Computed values

r2SCAN ΔSCF gives a Ga atom (neighbours O at 1.82, 1.84, 1.85 and 1.87 Å; nearest metal In at 3.11 Å; 2.11 Å from the defect) at an O vacancy (charge +2; the missing O was bonded to 4 Ga; nearest metals Ga at 2.1 Å, Ga at 2.3 Å, Ga at 2.4 Å, Ga at 2.7 Å and Ga at 3.1 Å) in non-crystalline In-Ga oxide of metal composition In:Ga = 1:5 (remark: not checked against measurements; a learned potential made the glass; includes a lasting rearrangement of the glass; without the cell's charged background, about 0.2 eV higher per unit of positive charge) a core-level Ga 2p binding-energy shift (relative to its element's mean in the defect-free film) of 0.59 eV.
r2SCAN ΔSCF gives a Ga atom (neighbours O at 1.88, 1.92, 1.92 and 1.96 Å; H at 1.69 Å; nearest metal Zn at 2.80 Å; 1.69 Å from the defect) at interstitial H (charge -1; as H on metal; nearest metals Ga at 1.7 Å, Ga at 1.8 Å, Zn at 2.7 Å, Zn at 3.0 Å and Ga at 3.1 Å) in non-crystalline Ga-Zn oxide of metal composition Ga:Zn = 2:1 (remark: not checked against measurements; a learned potential made the glass; usually not the lowest form at this charge; without the cell's charged background, about 0.2 eV higher per unit of positive charge) a core-level Ga 2p binding-energy shift (relative to its element's mean in the defect-free film) of -0.53 eV.